Computed values

| Compound | System | Functional | Remark | Result |
|---|---|---|---|---|
| gaseous SbH2 | name: antimony dihydride | binary-encounter-Bethe (BEB) theory on Hartree-Fock orbitals with an ωB97M-V threshold | not checked against measurements | peak electron-impact total ionization cross section (TICS) 5.99 Å²; electron energy at the peak of the ionisation cross section 50 eV |
| gaseous hmds | name: bis(trimethylsilyl)aminyl radical | binary-encounter-Bethe (BEB) theory on Hartree-Fock orbitals with an ωB97M-V threshold | - | peak electron-impact total ionization cross section (TICS) 24.9 Å² |
| gaseous ScF | name: scandium monofluoride | binary-encounter-Bethe (BEB) theory on Hartree-Fock orbitals with an ωB97M-V threshold | not checked against measurements; its ionization threshold is unsure; Hartree-Fock's electronic state may differ from DFT's; spin-contaminated | peak electron-impact total ionization cross section (TICS) 5.18 Å²; electron energy at the peak of the ionisation cross section 67 eV |
| gaseous GeH3Br | name: bromogermane | binary-encounter-Bethe (BEB) theory on Hartree-Fock orbitals with an ωB97M-V threshold | not checked against measurements | peak electron-impact total ionization cross section (TICS) 8.83 Å²; electron energy at the peak of the ionisation cross section 60 eV |
| gaseous PtS | name: platinum monosulfide | binary-encounter-Bethe (BEB) theory on Hartree-Fock orbitals with an ωB97M-V threshold | not checked against measurements; Hartree-Fock's electronic state may differ from DFT's | peak electron-impact total ionization cross section (TICS) 9.95 Å²; electron energy at the peak of the ionisation cross section 68 eV |
| gaseous MoOCl(NEt2) | name: chloro(diethylamido)oxomolybdenum | binary-encounter-Bethe (BEB) theory on Hartree-Fock orbitals with an ωB97M-V threshold | not checked against measurements; its ionization threshold is unsure; Hartree-Fock's electronic state may differ from DFT's; a ground state's spin is unsure | peak electron-impact total ionization cross section (TICS) 20.6 Å²; electron energy at the peak of the ionisation cross section 79 eV |
| gaseous GeMeI | name: iodo(methyl)germanium | binary-encounter-Bethe (BEB) theory on Hartree-Fock orbitals with an ωB97M-V threshold | not checked against measurements | peak electron-impact total ionization cross section (TICS) 12.3 Å²; electron energy at the peak of the ionisation cross section 56 eV |
| gaseous GeO(OH) | name: hydroxooxogermanium | binary-encounter-Bethe (BEB) theory on Hartree-Fock orbitals with an ωB97M-V threshold | not checked against measurements; its ionization threshold is unsure | peak electron-impact total ionization cross section (TICS) 5.79 Å²; electron energy at the peak of the ionisation cross section 84 eV |
| gaseous Mo(tBu)Cl5 | name: (tert-butyl)pentachloromolybdenum | binary-encounter-Bethe (BEB) theory on Hartree-Fock orbitals with an ωB97M-V threshold | not checked against measurements; Hartree-Fock's electronic state may differ from DFT's | peak electron-impact total ionization cross section (TICS) 29.3 Å²; electron energy at the peak of the ionisation cross section 74 eV |
| gaseous MoOI2 | name: diiodooxomolybdenum | binary-encounter-Bethe (BEB) theory on Hartree-Fock orbitals with an ωB97M-V threshold | not checked against measurements; its ionization threshold is unsure; Hartree-Fock's electronic state may differ from DFT's | peak electron-impact total ionization cross section (TICS) 14.9 Å²; electron energy at the peak of the ionisation cross section 62 eV |
| gaseous BH3(CO) | name: carbonyltrihydridoboron | binary-encounter-Bethe (BEB) theory on Hartree-Fock orbitals with an ωB97M-V threshold | not checked against measurements | peak electron-impact total ionization cross section (TICS) 5.61 Å²; electron energy at the peak of the ionisation cross section 78 eV |
| gaseous AlMeCl2 | name: dichloro(methyl)aluminium | binary-encounter-Bethe (BEB) theory on Hartree-Fock orbitals with an ωB97M-V threshold | not checked against measurements | peak electron-impact total ionization cross section (TICS) 11.6 Å²; electron energy at the peak of the ionisation cross section 69 eV |
| gaseous FeH2(CO)4 | name: tetracarbonyldihydridoiron | binary-encounter-Bethe (BEB) theory on Hartree-Fock orbitals with an ωB97M-V threshold | not checked against measurements; Hartree-Fock's electronic state may differ from DFT's | peak electron-impact total ionization cross section (TICS) 13.6 Å²; electron energy at the peak of the ionisation cross section 100 eV |
| gaseous SiH2F | name: fluorosilyl radical | binary-encounter-Bethe (BEB) theory on Hartree-Fock orbitals with an ωB97M-V threshold | - | peak electron-impact total ionization cross section (TICS) 4.65 Å² |
| gaseous ZrCl(NH2) | name: amidochlorozirconium | binary-encounter-Bethe (BEB) theory on Hartree-Fock orbitals with an ωB97M-V threshold | not checked against measurements; Hartree-Fock's electronic state may differ from DFT's; a ground state's spin is unsure | peak electron-impact total ionization cross section (TICS) 11.0 Å²; electron energy at the peak of the ionisation cross section 66 eV |
| gaseous Nb(NMe2)3 | name: tris(dimethylamido)niobium | binary-encounter-Bethe (BEB) theory on Hartree-Fock orbitals with an ωB97M-V threshold | not checked against measurements; Hartree-Fock's electronic state may differ from DFT's | peak electron-impact total ionization cross section (TICS) 28.8 Å²; electron energy at the peak of the ionisation cross section 74 eV |
| gaseous HfF4(OH2) | name: aquatetrafluorohafnium | binary-encounter-Bethe (BEB) theory on Hartree-Fock orbitals with an ωB97M-V threshold | not checked against measurements; its ionization threshold is unsure; Hartree-Fock's electronic state may differ from DFT's | peak electron-impact total ionization cross section (TICS) 8.97 Å²; electron energy at the peak of the ionisation cross section 118 eV |
| gaseous WO2Me2 | name: dimethyldioxotungsten | binary-encounter-Bethe (BEB) theory on Hartree-Fock orbitals with an ωB97M-V threshold | not checked against measurements; Hartree-Fock's electronic state may differ from DFT's | peak electron-impact total ionization cross section (TICS) 12.0 Å²; electron energy at the peak of the ionisation cross section 85 eV |
| gaseous SnH3F | name: fluorotrihydridotin | binary-encounter-Bethe (BEB) theory on Hartree-Fock orbitals with an ωB97M-V threshold | - | peak electron-impact total ionization cross section (TICS) 5.69 Å² |
| gaseous Nb(OEt)4 | name: tetraethoxoniobium | binary-encounter-Bethe (BEB) theory on Hartree-Fock orbitals with an ωB97M-V threshold | not checked against measurements; Hartree-Fock's electronic state may differ from DFT's | peak electron-impact total ionization cross section (TICS) 31.0 Å²; electron energy at the peak of the ionisation cross section 83 eV |
| gaseous GeH2(PMe3) | name: dihydrido(trimethylphosphine)germanium | binary-encounter-Bethe (BEB) theory on Hartree-Fock orbitals with an ωB97M-V threshold | not checked against measurements | peak electron-impact total ionization cross section (TICS) 17.0 Å²; electron energy at the peak of the ionisation cross section 63 eV |
| gaseous SnCl2(OH2) | name: aquadichlorotin | binary-encounter-Bethe (BEB) theory on Hartree-Fock orbitals with an ωB97M-V threshold | not checked against measurements | peak electron-impact total ionization cross section (TICS) 12.3 Å²; electron energy at the peak of the ionisation cross section 68 eV |
| gaseous Si(O)HMe | name: hydrido(methyl)oxosilicon | binary-encounter-Bethe (BEB) theory on Hartree-Fock orbitals with an ωB97M-V threshold | not checked against measurements | peak electron-impact total ionization cross section (TICS) 7.56 Å²; electron energy at the peak of the ionisation cross section 78 eV |
| gaseous HfF | name: hafnium monofluoride | binary-encounter-Bethe (BEB) theory on Hartree-Fock orbitals with an ωB97M-V threshold | not checked against measurements; its ionization threshold is unsure; Hartree-Fock's electronic state may differ from DFT's | peak electron-impact total ionization cross section (TICS) 6.48 Å²; electron energy at the peak of the ionisation cross section 58 eV |